Simulation summary

According to HSE06 hybrid DFT, Hg3MgS4 (space group I-42m) has a formation energy of -0.57 eV/atom.
According to r²SCAN+rVV10, C6H6O8N4F4 (space group P21/c) has a formation energy of -0.70 eV/atom.
According to r2SCAN meta-GGA, olivine GeLiO4Sc has a formation energy of -2.69 eV/atom.
At the r2SCAN meta-GGA level, BFeNb (space group P-62m) shows a formation energy of -0.51 eV/atom.
At the r2SCAN meta-GGA level, GeNiPr (space group Pnma) shows a formation energy of -0.69 eV/atom.
According to r2SCAN meta-GGA, Ca3CePt4 (space group Pm) has a formation energy of -1.05 eV/atom.
According to revTPSS, Ge2W (space group Pnma) has a formation energy of -0.08 eV/atom.
At the r²SCAN+rVV10 level, Ag16MoSe8Sn7Te16 (space group Pm) (no spin) shows a formation energy of -0.13 eV/atom.